HfO2 in Pca21, Mg on Hf's site next to Sr on Hf's site | r²SCAN (remark: the host may rearrange around Mg_Hf–Sr_Hf(-2)) | binding energy (positive if they attract) (Mg_Hf(-2) + Sr_Hf(0) → Mg_Hf–Sr_Hf(-2)) 1.19 eV